Ca2TiSnO6 (I4/m) by PBEsol (remark: doubtful) → hole mass (harmonic mean over directions) 2.158 m_e
WCu2S4, atomically thin sheet, +2% biaxial strain in its plane by r2SCAN (remark: without LO-TO splitting) → top optical phonon 460 cm-1